Computed values

crystal	space group	case	theory	remark	result
Ta_Co defect 3.0 Å beneath the Co/Si-terminated (100) surface of CoSi	-	-	RPBE on rescaled rev-vdW-DF2 geometries	the same calculation in rev-vdW-DF2 missed its lab check on pure metals	segregation energy relative to the equivalent site 4.3 Å below the surface (negative if this site is favored) -0.50 eV
Al	Fm-3m	substitutional Co solute on the Al site at a coherent (111) twin boundary	r²SCAN	not checked against measurements	E<sub>seg</sub> at the site nearest the fault plane, negative for binding 0.033 eV; minimum segregation energy among sites near the fault, negative if attractive -0.021 eV
AlNi	Pm-3m	Hf substituting for Al at the (110) antiphase boundary, displacement vector 1/2[1-11], after lateral displacement from the ideal structure	PBEsol on r2SCAN geometries	not checked against measurements	E<sub>seg</sub> at the site nearest the fault plane, negative for binding -0.169 eV
Ir	Fm-3m	interstitial F at the intrinsic stacking fault on (111)	RPBE on r2SCAN geometries	not checked against measurements	minimum segregation energy over the fault sites (E<sub>seg</sub> < 0 when bound) -0.088 eV
one Br atom filling a single W vacancy 3.1 Å beneath the Si-terminated (112) facet of tetragonal-phase WSi<sub>2</sub>	-	structural relaxation displaces bromine from the site	rev-vdW-DF2	this method missed its lab check on pure metals; metastable, as a structure with a displaced host atom lies over 1 eV lower; reference state: metastable, as a structure with a displaced host atom lies lower	segregation energy relative to the equivalent site 5.1 Å below the surface (negative if this site is favored) -1.20 eV
TiSi<sub>2</sub>	Fddd	substitutional S on the Si site at a stacking fault on the (001) plane, R = 1/4[110], b < a < c setting	RPBE on r2SCAN geometries	not checked against measurements	E<sub>seg</sub> at the site nearest the fault plane, negative for binding -0.152 eV
ZnTe	F-43m	Be substituting for Zn at an intrinsic stacking fault (ISF) on (111), in the q = 0 charge state	PBEsol on r2SCAN geometries	not checked against measurements	E<sub>seg</sub> at the site nearest the fault plane, negative for binding 0.011 eV; minimum segregation energy among sites near the fault, negative if attractive -0.002 eV
Ru	P63/mmc	W on Ru's site at the coherent twin boundary on (10-11)	PBEsol on r2SCAN geometries	not checked against measurements	segregation energy E<sub>seg</sub> at the fault-plane site with the smaller atomic volume, negative if segregation is favourable 0.137 eV; minimum segregation energy among sites near the fault, negative if attractive -0.212 eV
InN	P6<sub>3</sub>mc	B_In at the (0001) I2 stacking fault, in the q = 0 charge state	HSE06 on r2SCAN geometries	not checked against measurements; a lower structure may be missing	E<sub>seg</sub> at the site nearest the fault plane, negative for binding 0.134 eV; minimum segregation energy among sites near the fault, negative if attractive -0.007 eV
CdTe	F-43m	substitutional F solute on the Te site at a coherent (111) twin boundary, rotation twin, q = +1	r²SCAN	not checked against measurements	dopant segregation energy at the site closest to the fault plane, taken from the side of the polar fault with the lower dopant energy, negative values meaning segregation is favored -0.016 eV
Rh	Fm-3m	Cu on Rh's site at the intrinsic stacking fault on (111)	PBEsol on r2SCAN geometries	not checked against measurements	E<sub>seg</sub> at the site nearest the fault plane, negative for binding -0.136 eV
AlAs	F-43m	Te substituting for As at an intrinsic stacking fault (ISF) on (111), in the q = +1 charge state	r²SCAN	not checked against measurements	dopant segregation energy at the site closest to the fault plane, taken from the side of the polar fault with the lower dopant energy, negative values meaning segregation is favored 0.013 eV; dopant segregation energy at the most favorable site near the fault, taken from the side of the polar fault with the lower dopant energy, negative values meaning segregation is favored -0.008 eV
Ta	Im-3m	Si on Ta's site at the top of the slip by 1/2[1-11] on (110)	RPBE on r2SCAN geometries	not checked against measurements	E<sub>seg</sub> at the site nearest the fault plane, negative for binding -0.361 eV
InP	F-43m	Na in an interstitial site at the intrinsic (111) stacking fault, in the q = +1 charge state	r2SCAN (VASP)	not checked against measurements; uncertain by about 0.005 eV from the potential step across the fault	minimum segregation energy over sites in the planar fault, for the side of the polar fault on which the defect has the lower energy, negative if bound to the fault -0.275 eV
Re	P63/mmc	Rh on Re's site at the I2 stacking fault on (0001)	r²SCAN	not checked against measurements	E<sub>seg</sub> at the site nearest the fault plane, negative for binding 0.216 eV; minimum segregation energy among sites near the fault, negative if attractive -0.012 eV
GaSb	F-43m	Fe substituting for Ga at an intrinsic stacking fault (ISF) on (111), in the q = 0 charge state	PBEsol on r2SCAN geometries	not checked against measurements	E<sub>seg</sub> at the site nearest the fault plane, negative for binding -0.058 eV
SiC	P63mc	Ga on Si's site at the single Shockley stacking fault (4,2) on (0001), 6H polytype, Zhdanov numbers counted towards the Si face, charge -1	r²SCAN	not checked against measurements	dopant segregation energy at the site closest to the fault plane, taken from the side of the polar fault with the lower dopant energy, negative values meaning segregation is favored 0.011 eV; dopant segregation energy at the most favorable site near the fault, taken from the side of the polar fault with the lower dopant energy, negative values meaning segregation is favored -0.043 eV
BP	F-43m	substitutional Al solute on the B site at a coherent (111) twin boundary, rotation twin, q = 0	HSE06 on r2SCAN geometries (VASP)	not checked against measurements	E<sub>seg</sub> at the site nearest the fault plane, negative for binding -0.091 eV; minimum segregation energy among sites near the fault, negative if attractive -0.099 eV
Au	Fm-3m	Cd substituting for Au at an intrinsic stacking fault (ISF) on (111)	r2SCAN (VASP)	not checked against measurements	E<sub>seg</sub> at the site nearest the fault plane, negative for binding -0.040 eV
Pt	Fm-3m	Cr on Pt's site at the intrinsic stacking fault on (111)	r²SCAN	not checked against measurements	E<sub>seg</sub> at the site nearest the fault plane, negative for binding 0.040 eV; minimum segregation energy among sites near the fault, negative if attractive -0.034 eV
Cu	Fm-3m	Pd on Cu's site at the top of the slip by 1/2[1-10] on (110)	RPBE on r2SCAN geometries	not checked against measurements	E<sub>seg</sub> at the site nearest the fault plane, negative for binding 0.085 eV; minimum segregation energy among sites near the fault, negative if attractive 0.009 eV
ZnO	P63mc	Te on O's site at the prismatic stacking fault on (11-20), with a shift of 1/2[1-101], charge 0	r²SCAN	not checked against measurements	E<sub>seg</sub> at the site nearest the fault plane, negative for binding -0.632 eV
Ag	Fm-3m	Ru on Ag's site at the coherent twin boundary on (111)	PBEsol on r2SCAN geometries	not checked against measurements; this method finds another magnetic state	E<sub>seg</sub> at the site nearest the fault plane, negative for binding 0.053 eV; minimum segregation energy among sites near the fault, negative if attractive 0.030 eV
AlSb	F-43m	Cd substituting for Al at an intrinsic stacking fault (ISF) on (111), in the q = -1 charge state	HSE06 on r2SCAN geometries (VASP)	not checked against measurements; uncertain by about 0.005 eV from the potential step across the fault	dopant segregation energy at the site closest to the fault plane, taken from the side of the polar fault with the lower dopant energy, negative values meaning segregation is favored -0.017 eV